DFT results

HSE06 ΔSCF on r2SCAN geometries gives Mg on the Hf site adjacent to Li at an interstitial site (Mg_Hf–Li_i) in monoclinic hafnium oxide (charge -1, atom: Mg with 6 O at 2.01 to 2.31 Å and 1 Li at 2.30 Å, part of the defect) (remark: such values missed their lab check, which had only other elements; the frozen core may make Mg's shifts 10 to 20% too large) a Mg 2p BE shift referenced to the magnesium-on-hafnium defect with charge -2 of 0.14 eV. r2SCAN ΔSCF predicts that Mg on the Ti site adjacent to an O vacancy (Mg_Ti–V_O) in tetragonal strontium titanate [No. 140] (charge 0, on the O site with 2 Ti at 1.96 Å and 4 Sr at 2.76 Å, atom: Mg with 5 O at 1.93 to 2.00 Å, part of the defect) (remark: such values missed their lab check, which had only other elements; the frozen core may make Mg's shifts 10 to 20% too large) has a Mg 2p BE shift referenced to the magnesium-on-titanium defect with charge -2 of 0.35 eV, a Mg 2p BE shift due to initial-state effects, relative to the Mg-on-Ti defect at q = -2 of 0.37 eV and a final-state component of the Mg 2p CLS (vs. Mg_Ti with q = -2) of -0.02 eV.